DFT results

Task: estimate the DFT-r2SCAN result for diffusion of O along the Σ3 (112) symmetric tilt grain boundary with a [1-10] tilt axis in bcc Mo (remark: this method missed its lab check).
Answer: E_segr vs the solute in its ground-state site in bulk Mo (<0 = bound) -1.63 eV